[r2SCAN] GaAl₄B₅P₈As₂ (Cm, No. 8): ΔH_mix relative to Al₂Ga₃P₄As (R3m) and Al₂B₃P₄As (R3m) = 52.56 meV per atom